Simulation summary

monoclinic Ga4PAsSb2 (Cm, #8) by DFT (PBE) => cell parameter a 13.85 Å, cell parameter along the b axis 4.189 Å, unit-cell parameter c 7.259 Å, calculated density 5.034 g cm⁻³, mean nearest-neighbour distance 2.491 Å, conventional unit-cell parameter β 100.1 °
tetragonal LiVCl4 (I4_1md, #109) by DFT (PBEsol) => magnetic moment 0.33 μ_B/atom
hexagonal NbW3S8 (P-6m2, #187), -1% uniaxial strain along [0001] by GFN1-xTB (tight binding) => calculated energy gap 0.00 eV
orthorhombic NaTi4Co3O12 (Immm, #71) by PBE+U => maximum local spin moment 2.700 μB
SbInSe2Te, sheet, +0.5% biaxial strain in its plane by DFT (PBEsol) => mean nearest-neighbour distance 2.840 Å, thickness t measured between outermost atomic centres 6.579 Å, shortest Sb–neighbor distance in the first coordination shell 2.797 Å, longest center-to-vertex distance in the Sb coordination polyhedron 2.982 Å
monoclinic Zr3Ge3N8 (C2, #5), -1% biaxial strain in the (100) plane by B3LYP => calculated smallest direct gap 3.162 eV
monoclinic In6TeSe2S3 (Cm, #8), -2.4% uniaxial strain along [100] by r2SCAN+D3(BJ) => directionally averaged hole effective mass (harmonic mean) 0.257 m0
monoclinic NiSnV2O8 (C2/m, #12) by DFT (LDA) (remark: doubtful) => directionally averaged hole effective mass (harmonic mean) 2.048 m0
Sr2OTe (R-3m) by DFT (LDA) => V/N 24.3 Å^3/atom
orthorhombic Li2AgCl3 (Immm, #71), +2.4% biaxial strain in the (100) plane, other dimensions held by r2SCAN+D3(BJ) (remark: doubtful) => directionally averaged hole effective mass (harmonic mean) 1.361 m0
cubic CoNiSi (F-43m, #216) by DFT (LDA) => magnetic moment 0.19 μ_B/atom
Cs2PtBr3F3 (Fmm2) by DFT (r2SCAN) => heat of formation -1.82 eV per atom
orthorhombic Ba2TiPbO6 (Amm2, #38), -0.75% biaxial strain in the (001) plane by MACE-MPA-0 (machine-learned potential) => V/N 15.2 Å^3/atom
rhombohedral MgPtO2 (R-3m, #166) by SevenNet-0 (machine-learned potential) (remark: without LO-TO splitting) => highest-frequency Γ mode without LO–TO splitting 581 cm⁻¹
trigonal Pd4Au3Ag2Cd3 (P-3m1, #164) by DFT (r2SCAN) => calculated density 12.70 g cm⁻³, mean nearest-neighbour distance 2.775 Å, cell parameter a 4.594 Å, unit-cell parameter c 11.23 Å, average distance from the Cd site to its first coordination shell 2.958 Å
Ge3Si5 (P3m1), -0.5% biaxial strain in the (0001) plane by DFT (PBEsol) => strain component in the direction normal to (0001) 0.175 %
CuZr (R-3m) by PET-OMat-S (machine-learned potential) => V/N 18.2 Å^3/atom
orthorhombic In4PAs3 (Pmm2, #25), +2.4% biaxial strain in the (001) plane by DFT (PBEsol) => energy relative to the unstrained structure 6.708 meV/atom, half-trace of the in-plane stress tensor (compression negative) 1.646 GPa
tetragonal RbSrBr2I (P4/mmm, #123) by DFT (PBE) (remark: doubtful) => V/N 46.5 Å^3/atom
tetragonal K2NaBiF6 (P4/mmm, #123) by PET-OMAD-S (machine-learned potential) => V/N 18.7 Å^3/atom
rhombohedral Bi2FeAlO6 (R-3, #148), -1% biaxial strain in the (0001) plane by DFT (PBEsol) (remark: doubtful) => directionally averaged hole effective mass (harmonic mean) 3.447 m0
orthorhombic SrPbO2 (Pma2, #28) by DFT (PBE) => calculated smallest direct gap 1.194 eV
orthorhombic GeHfO4 (Cmmm, #65) by SevenNet-l3i5 (machine-learned potential) (remark: without LO-TO splitting) => highest-frequency Γ mode without LO–TO splitting 758 cm⁻¹
SnSi6C3 (Cm) by DFT (r2SCAN) => cell parameter a 12.68 Å, cell parameter along the b axis 2.892 Å, unit-cell parameter c 9.091 Å, calculated density 3.871 g cm⁻³, mean nearest-neighbour distance 1.937 Å, conventional unit-cell parameter β 123.7 °
GeZn2O3 (P3m1) by DFT (PBE) => calculated energy gap 0.67 eV
tetragonal Hf2ZrTiSe8 (P-42m, #111) by DFT (LDA) => lowest optical phonon frequency at Γ (imaginary shown as negative) -45.88 cm⁻¹
rhombohedral Li8HfO6 (R-3, #148), at 12 GPa by HSE06@PBE => calculated smallest direct gap 7.841 eV
SnGeSb4Te8, 2D form, +1.6% uniaxial strain in its plane, at right angles to a shortest lattice vector by DFT (PBE) => cell parameter a 4.290 Å, cell parameter along the b axis 7.591 Å, mean nearest-neighbour distance 3.001 Å, thickness t measured between outermost atomic centres 11.27 Å, shortest Ge–neighbor distance in the first coordination shell 2.821 Å, longest center-to-vertex distance in the Ge coordination polyhedron 2.838 Å
GeTe, 2D form, -1% biaxial strain in its plane by SevenNet-0 (machine-learned potential) (remark: without LO-TO splitting) => highest-frequency Γ mode without LO–TO splitting 145 cm⁻¹
MnS (R-3m) by DFT (LDA) => me* 0.74 m0
hexagonal LaAl2B (P6_222, #180), -2% uniaxial strain along [11-20] by DFT (PBE) => unit-cell parameter c 8.313 Å, calculated density 4.528 g cm⁻³, mean nearest-neighbour distance 2.416 Å, shortest B–neighbor distance in the first coordination shell 2.183 Å, longest center-to-vertex distance in the B coordination polyhedron 2.205 Å, mean lateral strain ε_lat 0.761 %
hexagonal Hf6CoBi2 (P-62m, #189), +1.5% biaxial strain in the (0001) plane by DFT (PBE) => strain component in the direction normal to (0001) -1.218 %